DFT results

We ran PBEsol on BaCuSnGe2 (I4mm) and found that its formation energy is -0.41 eV per atom.